Simulation summary

| crystal | symmetry | system | method | remark | result |
|---|---|---|---|---|---|
| monoclinic HfO₂ | - | Cᵢ defect, net spin 1 μB at charge -3 and 0 μB at charge -4, in a metastable form at charge -4 | hybrid DFT (HSE06) | one charge is never the lowest (negative U); the same atoms are lower as another defect; such values missed their lab check | relaxation energy (charge -3, from the geometry of charge -4) 1.56 eV; Huang Rhys factor (charge -3, from the geometry of charge -4) 80; effective phonon energy (charge -3, along the -3/-4 configuration coordinate) 17 meV; relaxation energy (charge -4, from the geometry of charge -3) 1.32 eV; Huang Rhys factor (charge -4, from the geometry of charge -3) 70; effective phonon energy (charge -4, along the -3/-4 configuration coordinate) 15 meV |
| alpha-quartz SiO2 | P3221 | Os on Si's site, net spin 0 μB at charge 0 and 1 μB at charge -1, in a metastable form at charge -1 | DD-r2SCAN | the spin is unsure; a lower electronic state was found; such values missed their lab check | relaxation energy (charge 0, from the geometry of charge -1) 2.18 eV; Huang Rhys factor (charge 0, from the geometry of charge -1) 98; effective phonon energy (charge 0, along the 0/-1 configuration coordinate) 19 meV; relaxation energy (charge -1, from the geometry of charge 0) 1.96 eV; Huang Rhys factor (charge -1, from the geometry of charge 0) 65; effective phonon energy (charge -1, along the 0/-1 configuration coordinate) 26 meV |
| GaN | - | Wᵢ defect, net spin 2 μB at charge +2 and 1 μB at charge +1, in a metastable form at charge +2 | DFT (r2SCAN) | such values missed their lab check | relaxation energy (charge +2, from the geometry of charge +1) 1.12 eV; Huang Rhys factor (charge +2, from the geometry of charge +1) 48; effective phonon energy (charge +2, along the +2/+1 configuration coordinate) 21 meV; relaxation energy (charge +1, from the geometry of charge +2) 0.71 eV; Huang Rhys factor (charge +1, from the geometry of charge +2) 32; effective phonon energy (charge +1, along the +2/+1 configuration coordinate) 19 meV |
| GaInO₄Zn | P2/m | Fᵢ defect, with its cations ordered, net spin 2 μB at charge +1 and 1 μB at charge 0, in a metastable form at charge 0 | DD-r2SCAN | the same atoms are lower as another defect; from an extrapolated curve; such values missed their lab check | relaxation energy (charge +1, from the geometry of charge 0) 1.27 eV; Huang Rhys factor (charge +1, from the geometry of charge 0) 48 |
| β-N₄Si₃ | - | P_Si defect, net spin 0 μB at charge +1 and 1 μB at charge 0 | DFT (r2SCAN) | one charge is never the lowest (negative U); such values missed their lab check | relaxation energy (charge +1, from the geometry of charge 0) 1.95 eV; Huang Rhys factor (charge +1, from the geometry of charge 0) 30; effective phonon energy (charge +1, along the +1/0 configuration coordinate) 61 meV; effective phonon energy (charge 0, along the +1/0 configuration coordinate) 54 meV; emission width at 0 K (hole capture at charge 0) 0.86 eV |
| Si | - | (Te_Si + V_Si) complex, net spin 1 μB at charge -1 and 0 μB at charge -2 | hybrid DFT (HSE06) | it has rearranged away from the named sites; such values missed their lab check | relaxation energy (charge -1, from the geometry of charge -2) 0.32 eV; relaxation energy (charge -2, from the geometry of charge -1) 0.27 eV |
| 4H-SiC | P63mc | vanadium (V, which isn't a vacancy) on Si's site, on the quasi-cubic site of Si, net spin 0 μB at charge +1 and 1 μB at charge 0 | DD-r2SCAN | such values missed their lab check | relaxation energy (charge +1, from the geometry of charge 0) 0.36 eV; Huang Rhys factor (charge +1, from the geometry of charge 0) 4.1; effective phonon energy (charge +1, along the +1/0 configuration coordinate) 80 meV; relaxation energy (charge 0, from the geometry of charge +1) 0.36 eV; Huang Rhys factor (charge 0, from the geometry of charge +1) 4.2; effective phonon energy (charge 0, along the +1/0 configuration coordinate) 79 meV |